shorted wurtzite-Al0.67Sc0.33N (0001) capacitor with Mo(110) as the lower and Al(111) as the upper electrode, 8 cation planes thick, ordered alloy with zigzag chains of the rarer cation, bcc Mo and fcc Al strained to fit the film, abrupt single-domain model, polarized toward the top interface by TASK on r2SCAN+rVV10 geometries (remark: the same calculation in HSE06 missed its lab check) => electron barrier Φ_e at the interface with negative bound polarization charge 1.35 eV, electron barrier height for polarization directed toward the interface 1.49 eV, E_F − E_V at the interface that the polarisation points away from 2.59 eV, φ_Bp at the interface where P points from the film into the electrode 2.45 eV
ZnF2 adsorbed on Pt(111) by RPBE//rev-vdW-DF2 (remark: the same calculation in rev-vdW-DF2 missed its lab check on binding energies) => harmonic free energy of adsorption at 10 Pa and 200 °C 0.65 eV, harmonic free energy of adsorption at 10 Pa and 300 °C 0.86 eV, harmonic free energy of adsorption at 10 Pa and 400 °C 1.07 eV
reaction 5 MoH2Cp2(g) + 9 SiH2Cl2(g) → Mo5Si3(s) + 10 CpH(g) + 6 SiHCl3(g) + 6 H2(g) by CCSD(T) with measured sublimation enthalpies and rev-vdW-DF2's formation energy of the solid => 298 K reaction enthalpy -4.41 eV
clean Mo(110), reaction Ti(NMe2)3* → Ti(NMe2)2* + NMe2* (further dissociation; following Ti(NMe2)4 → Ti(NMe2)3* + NMe2*; the grafted Ti is bonded to four Mo of the surface), 1.12 nm² surface cell by RPBE//r2SCAN+rVV10 (remark: not checked against measurements) => activation energy E_a 0.75 eV, reverse barrier 0.35 eV